Computed values

Within MACE-MPA-0 (machine-learned potential), tetragonal Ba2BeN2 (#139) (uniaxially strained by -0.75% along [100]) is found to have an energy relative to the unstrained structure of 0.238 meV per atom and a uniaxial normal stress (compression negative) of -0.500 GPa.
Within DFT (r2SCAN), rhombohedral SrTiO3 (#148) ((10-10) biaxial strain, ε = +3%) is found to have an energy relative to the unstrained structure of 14.92 meV per atom and an average of the two in-plane principal stresses (tension taken as positive) of 5.819 GPa.